Calculated properties

| formula | symmetry | functional | remark | average volume per atom [Å³ per atom] |
|---|---|---|---|---|
| orthorhombic CuZn4O5 | Imm2, orthorhombic | PBE | doubtful: the run may have ended in a false, metastable or unconverged electronic or spin state | 12.2 |